DFT results

Mn4GaC2As in P-6m2, (11-20) surface, 4.4 Å film; r2SCAN; electron work function 4.56 eV
L21 Co2MnGe, substitutional rhenium on the manganese site, 1 in 8; PBEsol; density of states within about 0.4 eV of the Fermi energy 0.467 states/eV per atom; net magnetic moment of the simulation cell (spin only) 40 μ_B; maximum local spin moment 3.070 μ_B
ordered Sn0.5Ge0.5S0.75Se1.25 in P3m1; ωB97X; calculated largest spacing between adjacent energy levels near the Fermi level 5.139 eV; calculated E_LUMO − E_HOMO 5.139 eV
GaAlS3 in R32, neutral Al-on-Ga antisite, 40-atom cell; WC; calculated largest spacing between adjacent energy levels near the Fermi level 1.365 eV; calculated E_LUMO − E_HOMO 1.365 eV
Al5GaAs6 in P-4m2; r2SCAN; unit-cell edge length a 4.017 Å; unit-cell parameter c 17.01 Å
titanium(II) sulfide (TiS) in P-6m2; GFN1-xTB (tight binding); density of states within about 0.4 eV of the Fermi energy 2.730 states/eV per atom
NbSn3TiS10 in P3m1, neutral sulfur vacancy (site 1 of 10), 45-atom cell, from the pure elements; MACE-MPA-0 (machine-learned potential) (remark: doubtful: it includes the strain energy of another functional's geometry); formation energy 1.26 eV
LiLa2FeO6 in R-3, Ru substituting for Li, 1 in 4; HSE03 (remark: not the ground state; doubtful); calculated largest spacing between adjacent energy levels near the Fermi level 1.878 eV
Au4Ca4ZrBa7 in Fmm2, close pair; r2SCAN (remark: doubtful); defect–defect interaction energy (negative if attractive) -0.202 eV
ordered KTa0.75Nb0.25O3 in Im-3m, neutral oxygen vacancy (next to 2 Ta), 40-atom cell; LDA; net magnetic moment of the simulation cell (spin only) 0.001 μ_B; maximum local spin moment 0.000 μ_B
α-ditantalum carbide, substitutional bismuth on the tantalum site, 1 in 18; r2SCAN; density of states within about 0.4 eV of the Fermi energy 0.276 states/eV per atom
ordered Mg0.375Zn0.625S0.625Se0.375 in P3m1; PBEsol; calculated largest spacing between adjacent energy levels near the Fermi level 1.454 eV; calculated E_LUMO − E_HOMO 1.454 eV